We ran r2SCAN on an In atom (bonded to 5 O; 2.78 Å from the defect) at interstitial H (charge +1; as a hydroxyl; nearest metals Zn at 2.5 Å, In at 2.5 Å, In at 2.8 Å, In at 2.9 Å and Ga at 2.9 Å) in amorphous In-Ga-Zn oxide (In:Ga:Zn = 3:1:2) (remark: not checked against measurements; a learned potential made the glass; without the cell's charged background, about 0.2 eV higher per unit of positive charge; with the core hole its sign may differ) and found that its initial-state In 1s binding-energy shift (relative to its element's mean in the defect-free film) is 0.79 eV and its initial-state In 1s binding-energy shift (relative to the same atom without the defect) is 0.13 eV.
We ran r2SCAN on Mo2C (dimolybdenum carbide) [Pbcn] (ζ-Fe2N type, a < c < b, (010)[001] shear, other stresses relaxed) and found that its strain normal to the plane (at 1.4% shear strain) is 0.0 %, its strain normal to the plane (at 3.5% shear strain) is 0.0 %, its strain normal to the plane (at 7% shear strain) is 0.1 %, its strain normal to the plane (at 10.5% shear strain) is 0.1 %, its strain normal to the plane (at 14% shear strain) is 0.1 % and its strain normal to the plane (at 17.5% shear strain) is 0.1 %.
We ran LAK on r2SCAN geometries on an In atom (bonded to 6 O; to 5 O without the defect; 2.79 Å from the defect) at an O vacancy holding two H (charge +2; as one H on metal and a hydroxyl; the missing O was bonded to 2 In and 1 Ga; nearest metals Ga at 1.8 Å, In at 2.3 Å, In at 2.9 Å, In at 3.7 Å and Ga at 3.7 Å) in amorphous indium gallium oxide with an atomic In:Ga ratio of 1:1 (remark: such values missed their lab check, which had only other elements; a learned potential made the glass) and found that its quadrupole coupling C_Q of ¹¹⁵In is 318 MHz.
We ran DD-r2SCAN on a defect pair of a C-for-As substitution and an As-site vacancy in cubic gallium(III) arsenide (μ_tot(q = +2) = 0 μB, μ_tot(q = +1) = 1 μB) (remark: one charge is never the lowest (negative U); such barriers missed their lab check, and real ones can be far lower) and found that its classical capture barrier from the configuration-coordinate curves (hole capture at charge +1) is 0.01 eV and its Marcus capture barrier (hole capture at charge +1) is 0.00 eV.
We ran rev-vdW-DF2 on Al(C2H5)2F* → Al(C2H5)F* + C2H5* on Al-terminated NiAl(100) (remark: this method puts whole depositions too far uphill) and found that its reaction energy (each species adsorbed separately) is -0.55 eV.
We ran rev-vdW-DF2 on the band of the antisymmetric C-H stretch of CH3 bonded to C (mixed with the antisymmetric C-H stretch of CH2 bonded to C and Zn; 2 modes per cell) at the reacting site after the step O-SiMe3* + ZnEt2 → O-ZnEt* + SiMe3Et (earlier: SiMe3(NMe2) binds at O-H and loses NMe2 as HNMe2) on hydroxylated α-Al2O3(0001), with 15.3 bridging OH per nm² (1.4 nm² cell) (remark: the product may have lower forms) and found that its mean length of the stretching bonds is 1.105 Å.
When the gas-phase protolysis SiH3N(CH3)2 + (CH3)3CNH2 → SiH2(N(CH3)2)(NHC(CH3)3) + H2 is calculated with transition-state theory with Eckart tunneling on PW6B95-D3(BJ)//ωB97X-D3(BJ) (remark: the same calculation in ωB97M-V missed its lab check on rates), the log10 of the rate constant in cm³ molecule⁻¹ s⁻¹ (100 °C, high-pressure limit) is -34.2, the log10 of the rate constant in cm³ molecule⁻¹ s⁻¹ (200 °C, high-pressure limit) is -30.5, the log10 of the rate constant in cm³ molecule⁻¹ s⁻¹ (300 °C, high-pressure limit) is -28.1 and the log10 of the rate constant in cm³ molecule⁻¹ s⁻¹ (400 °C, high-pressure limit) is -26.3.
We ran DD-PBE0 on HSE06 geometries on a defect pair of a Si-on-C antisite and a Si-on-C antisite in 4H-silicon carbide [P6_3mc] (4H polytype, charge +1, spin 1/2, on the hexagonal site of C and the hexagonal site of C, about Cs symmetry, nucleus: Si with 4 C at 1.85 to 1.90 Å, 3.72 Å from the atom with the most spin, mean of 2 alike) and found that its net spin on the atom (in its Voronoi cell) is 0.005 electrons.